Simulation summary

| crystal | case | method | remark | result |
|---|---|---|---|---|
| Cl/α-cristobalite SiO2(101) at a coverage of 4.9 nm⁻² | etch step (*O)2SiCl2 + HCl(g) → (*O)SiCl3 + *OH (HCl breaking the Si-O back bond; once the site has reacted with 1 HCl), cell area 1.63 nm² | rev-vdW-DF2//r2SCAN+rVV10 | not checked against measurements | pre-reaction adsorption energy (negative = favorable) -0.12 eV; reaction energy ΔEr (product relative to isolated reactants) 0.90 eV; E(product) − E(separated reactants) at the best site found -0.03 eV |
| (0001) face of β-Si3N4 bearing 6.0 NH2 and 6.0 NH per 100 Å² | reaction Ga-N-H* + Ti(NMe2)4 → Ga-N-Ti(NMe2)3* + HNMe2 (next cycle's ligand exchange; following N-H* + GaMe3 → N-GaMe2* + CH4 and then N-GaMe2* + NH3 → N-GaMe(NH2)* + CH4 and then N-GaMe(NH2)* + NH3 → N-Ga(NH2)2* + CH4; the grafted Ga is bonded to one N and one NH2 of the surface), cell area 1.50 nm² | RPBE//r2SCAN+rVV10 | not checked against measurements | adsorption energy prior to reaction (negative values indicate binding) 0.94 eV; ΔE_rxn (separated reactants → separated products) 0.47 eV; overall reaction energy at the most favourable site found (isolated reactants → isolated products) 0.29 eV; ΔE_rxn from separated reactants to products still adsorbed on the surface 1.07 eV; desorption energy of the gaseous byproduct -0.60 eV |